First-principles data

Within PBEsol on HSE06 geometries, a Zn–In defect pair (Zn$_{\mathrm{Si}}$–In$_{\mathrm{Si}}$) in silicon-I (charge 0, spin 1/2, about Cs symmetry, nucleus: Si with 4 Si at 2.36 to 2.37 Å, 3.82 Å from the atom with the most spin, mean of 2 alike) (remark: the cell is far too small for this state; the isotropic part lacks core polarization) is found to have an isotropic ²⁹Si hyperfine coupling a of -4.06 MHz and an axial ²⁹Si hyperfine coupling b (A∥ = a + 2b) of -2.05 MHz.